Task: estimate the optB86b-vdW result for an α-In₂Se₃ homobilayer (both tetrahedrally coordinated sides at the outer surfaces) switching from AbBcA BaCcB to AbBcA CbAaC by interlayer sliding (anion sites in capitals, lowest plane first, at a biaxial strain of +2%) (remark: not checked against measurements; sensitive to the choice of valence shells; a change to the β form may be easier than sliding).
Answer: interlayer slip barrier 27.70 meV per unit cell and interlayer sliding barrier per unit area 1.877 meV/Å^2

Q: What does rev-vdW-DF2 give for a 0°-aligned H-MoTe₂ bilayer undergoing interlayer slip from AbA BcB to AbA CaC (layers pressed together at 1 GPa, registry given from bottom to top, anions as capital letters) (remark: not checked against measurements; sensitive to the choice of valence shells)?
A: The interlayer slip barrier is 32.36 meV per unit cell, the interlayer sliding barrier per unit area is 3.011 meV/Å^2 and the interlayer shear strength is 749 MPa.

Task: estimate the LDA result for a bilayer of α-In2Se3-type In2S3 (fourfold side up) on α-In2Se3-type In2S3 (fourfold side down) sliding from AbBcA BcAaB to AbBcA CaBbC stacking (stacking sequence read from the bottom up, capital letters denote anions) (remark: not checked against measurements; a change to the β form may be easier than sliding).
Answer: sliding barrier (out of AbBcA BcAaB stacking) 26.65 meV per unit cell, sliding barrier per area (out of AbBcA BcAaB stacking) 2.104 meV/Å² and sliding barrier (out of AbBcA CaBbC stacking) 19.03 meV per unit cell

Task: estimate the rev-vdW-DF2 result for a parallel-aligned BN homobilayer undergoing in-plane interlayer translation from Ab Bc to Ab Ca registry (layers pressed together at 2 GPa, registry given from bottom to top, anions as capital letters) (remark: not checked against measurements; sensitive to the choice of valence shells).
Answer: interlayer slip barrier 6.67 meV per unit cell, interlayer sliding barrier per unit area 1.224 meV/Å^2 and interlayer shear strength 420 MPa